Calculated properties

alpha-quartz SiO2 (P3221), B on Si's site next to Ge on Si's site, charge +1, spin 1, about C1 symmetry, nucleus: O with 1 B at 1.43 Å and 1 Ge at 1.79 Å, 2.49 Å from the atom with the most spin by HSE06 (remark: HSE06, which gave the structure, may spread the hole too far) => oxygen-17 hyperfine interaction tensor eigenvalue closest to zero 2.53 MHz, ¹⁷O A-tensor eigenvalue of intermediate magnitude 6.16 MHz, ¹⁷O A-tensor eigenvalue of largest magnitude -97.3 MHz, core-polarisation term of the isotropic ¹⁷O HFCC 30.0 MHz
beta-Ga2O3 (C2/m, #12), interstitial Ga (Ga_i), charge +2, spin 1/2, about Cs symmetry, nucleus: O with 3 Ga at 1.84 to 1.94 Å, 4.53 Å from the atom with the most spin, mean of 2 alike by HSE06 (remark: this charge is never the stable one) => oxygen-17 hyperfine interaction tensor eigenvalue closest to zero -3.72 MHz, ¹⁷O A-tensor eigenvalue of intermediate magnitude -3.74 MHz, ¹⁷O A-tensor eigenvalue of largest magnitude -4.60 MHz, core-polarisation term of the isotropic ¹⁷O HFCC 0.08 MHz
baddeleyite-type HfO2, Ru on the Hf site (Ru_Hf), charge 0, spin 1, about C1 symmetry, nucleus: O with 3 Hf at 2.08 to 2.14 Å, 2.68 Å from the atom with the most spin by HSE06 => oxygen-17 hyperfine interaction tensor eigenvalue closest to zero -6.30 MHz, ¹⁷O A-tensor eigenvalue of intermediate magnitude -6.43 MHz, ¹⁷O A-tensor eigenvalue of largest magnitude -17.8 MHz, core-polarisation term of the isotropic ¹⁷O HFCC 2.82 MHz
hafnon (HfSiO4), F on the O site (F_O), charge 0, spin 1/2, about Cs symmetry, nucleus: O with 1 Si at 1.62 Å and 2 Hf at 2.10 to 2.30 Å, 1.62 Å from the atom with the most spin, mean of 2 alike by HSE06 (remark: this charge is never the stable one) => oxygen-17 hyperfine interaction tensor eigenvalue closest to zero -30.2 MHz, ¹⁷O A-tensor eigenvalue of intermediate magnitude -30.6 MHz, ¹⁷O A-tensor eigenvalue of largest magnitude -55.7 MHz, core-polarisation term of the isotropic ¹⁷O HFCC 6.11 MHz
alpha-Al2O3 (R-3c), Si on Al's site next to a vacancy of Al, charge 0, spin 1, about C1 symmetry, nucleus: O with 3 Al at 1.87 to 1.94 Å, with the most spin, mean of 2 alike by HSE06 => oxygen-17 hyperfine interaction tensor eigenvalue closest to zero 35.4 MHz, ¹⁷O A-tensor eigenvalue of intermediate magnitude 35.6 MHz, ¹⁷O A-tensor eigenvalue of largest magnitude -148 MHz, core-polarisation term of the isotropic ¹⁷O HFCC 51.3 MHz
HfZrO4 (Pc, #7), F–vacancy complex (F_O–Vac_O), polar orthorhombic phase, Hf and Zr in alternate (001) planes, charge 0, spin 1/2, on the O site with 2 Hf and 1 Zr at a mean 2.11 Å and the O site with 2 Hf and 2 Zr at a mean 2.19 Å, about C1 symmetry, nucleus: O with 2 Hf at 2.03 to 2.17 Å and 1 Zr at 2.09 Å, 3.58 Å from the atom with the most spin by HSE06 => oxygen-17 hyperfine interaction tensor eigenvalue closest to zero -13.2 MHz, ¹⁷O A-tensor eigenvalue of intermediate magnitude -13.3 MHz, ¹⁷O A-tensor eigenvalue of largest magnitude -24.1 MHz, core-polarisation term of the isotropic ¹⁷O HFCC 2.48 MHz
ZnO, Ag on the Zn site (Ag_Zn), charge +1, spin 1, about Cs symmetry, nucleus: O with 3 Zn at 1.95 to 2.00 Å and 1 Ag at 2.09 Å, 2.09 Å from the atom with the most spin, mean of 2 alike by HSE06 => oxygen-17 hyperfine interaction tensor eigenvalue closest to zero -2.02 MHz, ¹⁷O A-tensor eigenvalue of intermediate magnitude 4.87 MHz, ¹⁷O A-tensor eigenvalue of largest magnitude -38.4 MHz, core-polarisation term of the isotropic ¹⁷O HFCC 14.2 MHz
rutile SnO2, Ga on the Sn site (Ga_Sn), charge +1, spin 1, about C2v symmetry, nucleus: O with 2 Sn at 2.19 Å and 1 Ga at 2.21 Å, with the most spin, mean of 2 alike by HSE06 => oxygen-17 hyperfine interaction tensor eigenvalue closest to zero 40.1 MHz, ¹⁷O A-tensor eigenvalue of intermediate magnitude 40.6 MHz, ¹⁷O A-tensor eigenvalue of largest magnitude -159 MHz, core-polarisation term of the isotropic ¹⁷O HFCC 57.3 MHz